Relaxed structures from a DFT study of the reaction Ru(cymene)(chd)* → Ru(cyclo[CH2CHCHCHCHCH])(cymene)* + H* on Ru(10-15) precovered with 5.9 NH per nm²

They can include metastable forms and reference structures, such as a clean host or a free molecule. Learned potentials proposed many of the starting structures, and made any amorphous part.

A slab (H10N10Ru100), relaxed in rev-vdW-DF2 with the first 50 atoms held:
120
Lattice="14.2115 0 0 -6.4626 11.9131 0 0 0 25" pbc="T T F"
Ru 7.378 0.919 6
Ru 6.086 3.301 6
Ru 4.793 5.684 6
Ru 3.501 8.067 6
Ru 2.208 10.449 6
Ru 0.273 0.148 6.134
Ru -1.02 2.53 6.134
Ru -2.312 4.913 6.134
Ru -3.605 7.296 6.134
Ru -4.897 9.678 6.134
Ru 4.793 1.058 6.803
Ru 3.501 3.441 6.803
Ru 2.208 5.824 6.803
Ru 0.916 8.206 6.803
Ru -0.377 10.589 6.803
Ru 11.899 0.287 6.937
Ru 10.607 2.67 6.937
Ru 9.314 5.053 6.937
Ru 8.022 7.435 6.937
Ru 6.729 9.818 6.937
Ru 2.208 1.198 7.607
Ru 0.916 3.581 7.607
Ru -0.377 5.963 7.607
Ru -1.669 8.346 7.607
Ru -2.962 10.729 7.607
Ru 9.314 0.427 7.741
Ru 8.022 2.81 7.741
Ru 6.729 5.192 7.741
Ru 5.437 7.575 7.741
Ru 4.144 9.957 7.741
Ru -0.377 1.338 8.411
Ru -1.669 3.72 8.411
Ru -2.962 6.103 8.411
Ru -4.254 8.485 8.411
Ru -5.547 10.868 8.411
Ru 6.729 0.567 8.544
Ru 5.437 2.949 8.544
Ru 4.144 5.332 8.544
Ru 2.852 7.714 8.544
Ru 1.559 10.097 8.544
Ru 11.25 1.477 9.214
Ru 9.957 3.86 9.214
Ru 8.665 6.242 9.214
Ru 7.372 8.625 9.214
Ru 6.08 11.008 9.214
Ru 4.144 0.706 9.348
Ru 2.852 3.089 9.348
Ru 1.559 5.471 9.348
Ru 0.267 7.854 9.348
Ru -1.026 10.237 9.348
Ru 8.661 1.627 10
Ru 7.379 3.989 9.992
Ru 3.495 11.172 10.014
Ru 1.575 0.844 10.109
Ru 0.276 3.249 10.133
Ru 6.083 6.388 10.063
Ru -2.309 7.997 10.12
Ru 4.795 8.763 10.057
Ru -3.604 10.381 10.104
Ru -1.02 5.606 10.164
Ru 6.096 1.773 10.803
Ru 4.788 4.139 10.771
Ru 3.474 6.528 10.798
Ru 2.205 8.902 10.789
Ru 0.911 11.312 10.793
Ru 13.17 0.978 10.91
Ru 11.894 3.366 10.924
Ru 10.589 5.743 10.915
Ru 9.276 8.124 10.926
Ru 8.009 10.509 10.934
Ru 3.439 1.853 11.639
Ru -0.418 9.067 11.595
Ru -1.717 11.414 11.642
Ru 2.186 4.245 11.656
Ru 0.888 6.688 11.68
Ru 6.731 8.282 11.739
Ru 5.419 10.659 11.739
Ru 10.63 1.084 11.826
Ru 8.025 5.947 11.776
Ru 9.364 3.515 11.856
Ru 0.914 1.93 12.315
Ru -3.012 9.224 12.312
Ru -4.265 11.537 12.321
Ru -0.252 4.389 12.505
Ru -1.648 6.918 12.473
Ru 2.777 10.777 12.481
Ru 7.858 1.179 12.599
Ru 6.665 3.655 12.609
Ru 4.149 8.484 12.649
Ru 5.444 6.07 12.677
Ru 10.006 7.032 13.132
Ru 8.742 9.35 13.086
Ru 7.419 11.714 13.089
Ru 5.427 1.372 13.236
N 9.529 2.023 13.212
Ru 12.613 2.147 13.171
Ru 4.183 3.751 13.216
N 8.34 4.577 13.201
Ru 11.423 4.611 13.214
Ru 0.222 10.98 13.233
Ru 2.871 6.127 13.322
Ru 1.532 8.598 13.346
N 11.88 0.221 13.409
N 0.045 7.291 13.492
N 1.505 4.651 13.565
N 3.142 9.601 14.031
N 5.747 4.627 14.099
N 4.462 7.116 14.059
H 9.841 2.161 14.182
N -1.23 3.801 14.187
H 8.571 4.723 14.191
N -2.645 6.389 14.164
H 4.879 11.857 14.24
H 1.663 3.959 14.317
H 0.163 6.69 14.322
H 4.746 7.298 15.027
H 3.39 9.726 15.018
H -0.824 3.98 15.115
H 6.067 4.792 15.061
H -2.269 6.617 15.094
